orthorhombic strontium hafnium selenide in Cmcm by MACE-MPA-0 (machine-learned potential) -> formation energy -1.6 eV/atom
rhombohedral indium gallium selenide InGaSe3 in R3m by r2SCAN+D3(BJ) -> formation energy -0.6 eV/atom
rhombohedral Al4In3As4P3 in R3m by HSE06 (remark: doubtful: it includes the strain energy of another functional's geometry) -> formation energy -0.5 eV/atom
tetragonal Co2Pt3Ni2 intermetallic in I4mm by HSE06 (remark: doubtful: it includes the strain energy of another functional's geometry) -> formation energy -0.3 eV/atom
orthorhombic magnesium vanadium oxide Mg2VO3 in Immm by PBEsol -> formation energy -2.4 eV/atom
monoclinic Sc3Au2Ga4 intermetallic in C2/m by r2SCAN -> formation energy -0.8 eV/atom
orthorhombic cesium lanthanum cadmium sulfide CsLaCdS3 in Cmcm by HSE06 -> formation energy -1.6 eV/atom
TaAlSi in P3112 by rev-vdW-DF2 -> formation energy -0.3 eV/atom
cubic ZrO2 in Fm-3m by RPA@r2SCAN -> formation energy -3.7 eV/atom [experimental value: ZrO2 (monoclinic, P21/c): formation enthalpy = -261.5 kcal/mol, or -3.78 eV/atom (298 K)]
tetragonal cobalt silicide Co3Si2 in P4/mmm by PBEsol -> formation energy -0.4 eV/atom
Hf2PdSi2 in P4/mbm by PBEsol -> formation energy -0.9 eV/atom
monoclinic iron manganese sulfide FeMn2S4 in C2/m by r2SCAN (remark: doubtful: the cell isn't fully relaxed) -> formation energy -0.7 eV/atom
trigonal Ga3NSb2 in P3m1 by PET-MAD-S 1.6 (machine-learned potential) -> formation energy 0.1 eV/atom
orthorhombic Co9Cu5 intermetallic in Amm2 by SevenNet-0 (machine-learned potential) -> formation energy 0.1 eV/atom
hexagonal rhodium boride Rh2B3 in P6_3/mmc by r2SCAN -> formation energy -0.2 eV/atom
HgSnSe in P3m1 by RPA@r2SCAN (remark: doubtful: it includes the strain energy of another functional's geometry) -> formation energy -0.2 eV/atom
Nb3Co8Zn in P3m1 by PBEsol -> formation energy -0.2 eV/atom
tetragonal sodium barium cadmium phosphide NaBaCdP in P4/nmm by r2SCAN -> formation energy -0.4 eV/atom
trigonal Sn2V2S7Se in P3m1 by r2SCAN (remark: doubtful: it includes the strain energy of another functional's geometry) -> formation energy -0.7 eV/atom
tetragonal cesium silver cadmium selenide CsAgCdSe2 in I-4m2 by PBEsol -> formation energy -0.7 eV/atom
monoclinic calcium scandium gold selenide CaScAuSe3 in P2_1/m by r2SCAN -> formation energy -1.5 eV/atom
rhombohedral Sb2S2Se in R-3m by PET-MAD-S 1.6+D3(BJ) (machine-learned potential) -> formation energy -0.3 eV/atom
monoclinic ordered ReSi0.5Ge0.5 in P2_1 by PBEsol -> formation energy -0.1 eV/atom
orthorhombic TaCoNi2 intermetallic in Pmmn by RPA@r2SCAN -> formation energy -0.2 eV/atom